| compound | system | functional | remark | result |
|---|---|---|---|---|
| oxygen interstitial near the heterointerface of an amorphous HfO$_{2}$ film on amorphous In$_{3}$GaZn$_{2}$O$_{8}$ | inside the amorphous HfO$_{2}$ film, 5.9 Å off interface 1, +2 state bonded to 2 hafnium and 1 oxygen, -2 state bonded to 3 hafnium | TASK | one site in one model; one charge is only metastable; the same calculation in HSE06 missed its lab check | thermodynamic transition level ε(+1/0) relative to the valence band maximum of amorphous In$_{3}$GaZn$_{2}$O$_{8}$ -2.55 eV |
| V_O with added H near the a-Al$_{2}$O$_{3}$/a-In$_{3}$GaZn$_{2}$O$_{8}$ interface | within non-crystalline Al$_{2}$O$_{3}$, 0.4 Å from interface no. 2 | HISS | one site in one model; a metastable level in HSE06; the passivant doesn't stay bonded at the defect; includes a wider rearrangement of the stack; the same calculation in HSE06 missed its lab check | thermodynamic transition level ε(+2/+1) relative to the valence band maximum of amorphous In$_{3}$GaZn$_{2}$O$_{8}$ 1.84 eV |